Simulation summary

r²SCAN+rVV10 run on Zn_5 on NH-terminated TiN(111), NH filling every site of the next N layer, lowest-energy flat-lying configuration (remark: an idealized termination) finished: smallest Zn-Zn separation within the cluster = 2.66 Å, shortest bond length to surface H = 2.53 Å, Σq_Bader over the cluster atoms = 0.07 e, Hirshfeld net spin population N↑ − N↓ of the cluster = 0.0 μ_B, cluster–substrate binding energy excluding the relaxation of the detached cluster (positive = bound) = 1.28 eV
DFT (r2SCAN) run on amorphous phase of In-Ga-Zn-O with 1:2:1 cation stoichiometry, O atom (bonded to 2 Ga and 2 Zn; 3.27 Å from the defect) at an O vacancy (charge 0; the missing O was bonded to 2 Ga and 1 Zn; nearest metals Ga at 1.6 Å, Ga at 1.9 Å, Zn at 2.6 Å, Ga at 3.0 Å and Ga at 3.1 Å) (remark: such values missed their lab check; a learned potential made the glass) finished: ¹⁷O quadrupole coupling C_Q (eQV_zz/h) = -2.90 MHz, η_Q = 0.77
B3LYP-D4/C-PCM run on first TS of Si-N bond scission by H₃PO₄ in aqueous solution (Si(NH₂)₃-NH₂ cluster model of silicon nitride), 1 further explicit water, etchant at 1 mol/L, associative path; at this point: Si-O forms and H transfer finished: internuclear distance of the scissile Si–N bond to the leaving group = 1.863 Å, unsigned wavenumber of the imaginary mode = 51 cm⁻¹, forming Si–O bond distance = 3.040 Å, angle between the incoming and leaving groups at the reaction center = 166 deg
r²SCAN+rVV10 run on cluster of 4 Bi atoms on the clean W termination of WC(0001), before reaction with the surface (remark: this method missed its lab check; a larger cell may hold a lower, longer shape) finished: energy of the heaped or upright form relative to the flat-lying form = 2.77 eV
DFT (r2SCAN) run on Al₃GaP₄ (space group P-43m), H at an interstitial site, alloy with an ordered atomic arrangement finished: shortest H–P separation, defect charge +1 = 1.41 Å, shortest H–Al separation, defect charge -1 = 1.95 Å
PBEsol ΔSCF on r²SCAN+rVV10 geometries run on bare alpha-Al₂O₃ (1-102), surface Al atom (bonded to 5 O, and to Cl of the adsorbate; 0.3 Å below the adsorbate-free surface's top heavy atom) beside intact adsorbed SiMe3Cl, areal coverage of 0.82 per square nanometer (remark: its lab check passed, but had no case like this; at best metastable, as a reacted form is lower) finished: Al 2p3/2 binding energy shift relative to the substrate peak = 0.21 eV
DFT (PBEsol) run on 5-atom Sn cluster on Ru(0001) covered by a full monolayer of H in fcc hollow sites, lowest-lying isomer found, unreacted with the support (remark: the same calculation in r2SCAN+rVV10 missed its lab check) finished: energy cost of dividing into two surface-bound clusters with 3 and 2 atoms = -0.13 eV
DFT (r2SCAN) run on extra Rh atom in phosphosilicate glass with one P to eight Si, charge state +2, ground-state site in each structural model, averaged over models (remark: this method missed its lab check; the glass is a bond-switching model) finished: nearest-neighbour distance from Rh = 2.03 Å
r²SCAN molecular dynamics run on aluminium arsenide (space group F-43m), As knock-on, PKA coordinated by 4 Al, 144-atom supercell, 0 K, recoil direction [-0.2 -1 -0.57], 29° from the direction to a bonded neighbor, impact parameter 1.2 Å with the Al atom 2.1 Å ahead, single trajectory, PKA energy 29.7 eV finished: PKA kinetic energy at t = 675.39 fs = 0.49 eV
HSE06-D3(BJ)//r²SCAN+rVV10 run on amorphous Si₂N₂O with 1.7 × 10¹⁴ NH₂/cm², 3.4 × 10¹⁴ OH/cm² and 3.4 × 10¹⁴ NH/cm², etch step (*O)SiF3 + HCl(g) → *OH + SiClF3(g) (HCl breaking the last Si-O back bond; once the site has reacted with 2 HF; the site also has a dative bond to *NH2), Si site (starting bonds F 1.64, F 1.64, F 1.67, N 1.75, O 1.77 Å) whose 1.77 Å bond is broken, cell area 1.18 nm² (remark: r2SCAN+rVV10 missed its lab check on barriers; a higher saddle may lie on the way; its edge-sharing tetrahedra may be unusually reactive; one patch of a glass that a learned potential made; one site of one small amorphous model; the reference surface relaxed to a lower form; the surface is metastable, as it has a lower form) finished: transition-state energy minus the sum of the isolated reactant energies = 2.33 eV
DFT (r2SCAN) run on interstitial O near the interface of SiO2 on Si(001) under 1.5% biaxial tension, 5.1 Å into the amorphous SiO2 from interface 2, bonded to 1 O + 1 Si at charge 0, bonded to 2 Si at charge -2 (remark: one site in one model; one charge is only metastable; the defect moves or rebonds away from this site; its depth differs with its charge; the same calculation in HSE06 missed its lab check) finished: defect level (0/-1) above E_V of silicon = -0.28 eV
DFT (r2SCAN) run on cubic zinc monosulfide, B at the S position (remark: the spin is unsure) finished: number of singly occupied orbitals in the +3 charge state = 0.0, number of singly occupied orbitals in the +1 charge state = 0.0, number of singly occupied orbitals in the -2 charge state = 1
ωB97M-V/SMD//B3LYP-D4 run on the aqueous oxidation of the Ge-Ge bond of GeH2(OH)-GeH3 (a cluster model of germanium) by ClO⁻, 3 further explicit waters, etchant at 1 mol/L, multistep oxidation (remark: this method missed its lab check; no saddle was found, so a constrained structure stands in for it) finished: relative electronic energy of TS1 (Ge–O bond forming, separated reactants = 0) = -26.2 kJ/mol
DFT (r2SCAN) run on cubic yttrium sesquioxide, Zr at the Y position next to Zr at the Y position, charge 0, on the Y site with 6 O at 2.25 to 2.33 Å, atom: O with 2 Zr at 2.15 Å and 2 Y at 2.26 to 2.33 Å, 2.2 Å from the defect finished: QTAIM atomic charge of O in the ground state = -1.42 e, shift in the QTAIM atomic charge of O from its value in the defect-free crystal = 0.05 e
PBE0-D3(BJ)//ωB97X-D3(BJ) run on gas-phase dissociative ionization e⁻ + Ti(NCO)(NMe2)3 → Ti(NCO)(NMe2)2 + NMe2⁺ (rearranged) + 2 e⁻ (remark: not checked against measurements) finished: thermodynamic energy threshold E_thr at 0 K = 9.14 eV
r²SCAN+rVV10 on rev-vdW-DF2 geometries run on bare SnO₂(110) in the rutile structure, ordered monolayer of the carboxylic acid C9H18O2 (R-COOH → RCOO* + H*, R = octyl, H* on a surface anion), 2-molecule cell, 3.11 molecules/nm² (remark: not checked against measurements; sensitive to the slab's thickness) finished: ΔE_rxn per molecule (vs uncoated surface + gas, negative if favourable) = -3.20 eV